DFT results

Q: What does r²SCAN ΔSCF give for a Zn atom (neighbours O at 1.91, 1.99, 2.09 and 2.26 Å; H at 1.81 Å; nearest metal Zn at 2.81 Å; 1.81 Å from the defect) at an O vacancy holding one H (charge +1; as H on metal; the missing O was bonded to 2 In, 1 Ga and 1 Zn; nearest metals In at 2.1 Å, Zn at 2.2 Å, Ga at 2.2 Å, In at 2.8 Å and Ga at 3.3 Å) in a-InGaZnO4 model prepared by cooling at 3 K/ps (remark: not checked against measurements; a learned potential made the glass; includes a lasting rearrangement of the glass; without the cell's charged background, about 0.2 eV higher per unit of positive charge)?
A: The Zn 2p binding energy relative to the average for zinc in the defect-free film is -0.07 eV.